1. α-quartz SiO2, F–H defect pair (F_i–H_i), charge +1, spin 1/2, about C1 symmetry, nucleus: O with 2 Si at 1.69 to 1.81 Å, with the most spin: HSE (remark: HSE06, which gave the structure, may spread the hole too far) a_iso(¹⁷O) -51.7 MHz, electron–nuclear dipolar coupling constant T for ¹⁷O (A∥ = A_iso + 2T) -126 MHz, nuclear quadrupole coupling constant of ¹⁷O -12.3 MHz, quadrupolar asymmetry parameter ηQ 0.68, site spin magnetisation (Voronoi-cell integration) 0.786 electrons, integrated s spin density inside the atomic PAW sphere 0.012 electrons
2. monoclinic Ga2O3, P at the O position, charge +2, spin 1/2, on the O site with 3 Ga at a mean 1.91 Å, about C1 symmetry, nucleus: O with 3 Ga at 1.84 to 1.99 Å, 2.87 Å from the atom with the most spin: r²SCAN on HSE06 geometries (remark: this charge is never the stable one; in a test radical the isotropic part was over 25% off the all-electron value) a_iso(¹⁷O) -34.3 MHz, electron–nuclear dipolar coupling constant T for ¹⁷O (A∥ = A_iso + 2T) -9.74 MHz
3. bixbyite In2O3 [No. 206], C–vacancy defect pair (C_O–Vac_O), charge +1, spin 1/2, about C1 symmetry, nucleus: O with 4 In at 2.12 to 2.26 Å, 2.92 Å from the atom with the most spin: PBEsol on HSE06 geometries (remark: this charge is never the stable one) a_iso(¹⁷O) -23.9 MHz, electron–nuclear dipolar coupling constant T for ¹⁷O (A∥ = A_iso + 2T) -9.77 MHz, nuclear quadrupole coupling constant of ¹⁷O 1.76 MHz, site spin magnetisation (Voronoi-cell integration) 0.059 electrons
4. monoclinic HfO2 [No. 14], C at the O position, charge -1, spin 1/2, on the O site with 4 Hf at a mean 2.20 Å, about C1 symmetry, nucleus: O with 3 Hf at 2.04 to 2.15 Å, 2.91 Å from the atom with the most spin: r²SCAN on HSE06 geometries (remark: this charge is never the stable one; in a test radical the isotropic part was over 25% off the all-electron value) a_iso(¹⁷O) -9.64 MHz, electron–nuclear dipolar coupling constant T for ¹⁷O (A∥ = A_iso + 2T) -4.42 MHz
5. alpha-Al2O3 [No. 167], Mg at the Al position, charge +1, spin 1, about C1 symmetry, nucleus: O with 3 Al at 1.87 to 2.05 Å and 1 Mg at 2.36 Å, with the most spin: r²SCAN on HSE06 geometries (remark: in a test radical the isotropic part was over 25% off the all-electron value) a_iso(¹⁷O) -40.0 MHz, electron–nuclear dipolar coupling constant T for ¹⁷O (A∥ = A_iso + 2T) -47.7 MHz
6. rutile TiO2 [No. 136], Fe at the Ti position, charge +1, spin 3/2, about C2v symmetry, nucleus: O with 2 Ti at 1.91 Å and 1 Fe at 2.04 Å, 2.04 Å from the atom with the most spin: PBEsol on HSE06 geometries (remark: this charge is never the stable one; the ground state is unsure) a_iso(¹⁷O) 0.05 MHz, electron–nuclear dipolar coupling constant T for ¹⁷O (A∥ = A_iso + 2T) 0.48 MHz, nuclear quadrupole coupling constant of ¹⁷O -3.77 MHz, site spin magnetisation (Voronoi-cell integration) -0.008 electrons
7. InGaZnO4 [No. 10], Fe at the Ga position, Ga and Zn ordered in rows, charge 0, spin 5/2, about Cs symmetry, nucleus: O with 1 Fe at 1.97 Å and 3 In at 2.20 to 2.23 Å, 1.97 Å from the atom with the most spin: DD-PBE0 on HSE06 geometries a_iso(¹⁷O) -12.7 MHz, electron–nuclear dipolar coupling constant T for ¹⁷O (A∥ = A_iso + 2T) -2.28 MHz, nuclear quadrupole coupling constant of ¹⁷O -0.55 MHz, site spin magnetisation (Voronoi-cell integration) 0.125 electrons
8. monoclinic ZrO2, H–O defect pair (H_i–O_i), charge 0, spin 1/2, about C1 symmetry, nucleus: O with 1 O at 2.04 Å, 3 Zr at 2.20 to 2.22 Å and 1 H at 2.31 Å, with the most spin: DD-PBE0 on HSE06 geometries (remark: this charge is never the stable one) a_iso(¹⁷O) -43.1 MHz, electron–nuclear dipolar coupling constant T for ¹⁷O (A∥ = A_iso + 2T) -110 MHz, nuclear quadrupole coupling constant of ¹⁷O -10.1 MHz, site spin magnetisation (Voronoi-cell integration) 0.675 electrons